Computed values

crystal & case & theory & Co 3d character of the orbital vacated on vertical ionization [%] & C 2p character of the orbital vacated on vertical ionization [%] & O 2p character of the orbital vacated on vertical ionization [%] & C 2s character of the orbital vacated on vertical ionization [%] & rms radius of the hole orbital for vertical ionization [Å] \\
\hline
gaseous CoEt(CO)4 & name: tetracarbonyl(ethyl)cobalt & ωB97M-V//ωB97X-D3(BJ) & 66 & 14 & 10 & 5 & 1.4 \\